First-principles data

We ran HSE06+D3 on a two-dimensional crystal of triclinic InSe₃ [P1] (number of layers: 1) (remark: doubtful) and found that its electron affinity is 3.83 eV.
We ran r²SCAN+rVV10 on monoclinic La₃Rh₁₈Ga₂Si₁₀ [C2] (far configuration) and found that its N(E) within ~0.4 eV of E_F is 0.365 states/eV per atom.
When monoclinic Mg₆InGa₅(010) [C2/m] (slab thickness = 6.4 Å) is calculated with DFT-LDA, the N(E) within ~0.2 eV of E_F is 0.497 states/eV per atom.
When a neutral Ga-on-S antisite in Ga2SeS [R3m] (28-atom cell, from the pure elements) is calculated with PET-OMat-S+D3(BJ) (machine-learned potential), the formation energy is 3.12 eV.
We ran r²SCAN+rVV10 on monoclinic NbCo₂Te₃ [P2₁/m] and found that its magnetic moment is 0.41 μ_B/atom.
When TiNiSi [F-43m] is calculated with HSE06 hybrid DFT, the computed energy band gap is 1.05 eV.
When a neutral Cu-on-Al antisite (site 3 of 3) in La2AgCu3Al4 [P-4m2] (30-atom cell) is calculated with r2SCAN meta-GGA, the average nearest-neighbor outward relaxation at the defect site is -0.014 angstrom and the maximum displacement of a host atom from its unrelaxed position is 0.084 angstrom.
We ran DFT (PBEsol) on tetragonal SiTe₂ [P4₁2₁2] and found that its formation energy per atom is 0.07 eV per atom.
When Pt5Cu7 [P3m1] is calculated with PET-OMat-S (machine-learned potential), the Hill-averaged shear modulus G_H is 69.99 GPa, the Young's modulus E in the Hill approximation is 186.0 GPa, the elastic tensor component C11 is 317.5 GPa, the elastic tensor component C12 is 129.0 GPa, the elastic tensor component C13 is 115.7 GPa and the elastic tensor component C33 is 279.1 GPa.
When Al incorporated on the Mo sublattice in hexagonal WMoSSe₃ [P6̄m2] (1/6 substitution) is calculated with rVV10, the computed E_LUMO − E_HOMO is 0.000 eV.
We ran HISS on Ga incorporated on the Al sublattice (site 8 of 15) in orthorhombic Co₄Al₁₃ [Pnnm] (1/78 substitution) and found that its N(E) within ~0.4 eV of E_F is 0.214 states/eV per atom.
When tetragonal CsAgCdTe₂ [I4̄m2] is calculated with HSE12s, the computed widest DOS gap near the Fermi level E_F is 1.830 eV and the computed E_LUMO − E_HOMO is 1.830 eV.